DFT results

Task: estimate the RPBE result for the (01-111) surface of Sb8Te3 [#166].
Answer: adsorption energy of CO by RPBE -0.01 eV

Task: estimate the r2SCAN result for the (10-14) surface of Y2GeS [#166].
Answer: work function 3.71 eV

Q: What does r2SCAN give for Bi4O7 [#2]?
A: The magnetic moment is 0.00 μB per atom.

Q: What does r2SCAN give for the (100) surface of GdNiC2 [#38]?
A: The adsorption energy of whole H2 in r2SCAN is -0.20 eV.